HSE06 on r2SCAN geometries gives a Zn atom (bonded to 4 O; 3.01 Å from the defect) at an O vacancy holding two H (charge 0; as two H on metals; the missing O was bonded to 1 In and 3 Zn; nearest metals Zn at 1.9 Å, In at 2.0 Å, Zn at 2.1 Å, Zn at 2.9 Å and Zn at 3.1 Å) in low-density amorphous InGaZnO4 (4.75 g/cm³) (remark: such values missed their lab check; a learned potential made the glass) a C_Q (e²qQ/h) of ⁶⁷Zn of 9.2 MHz.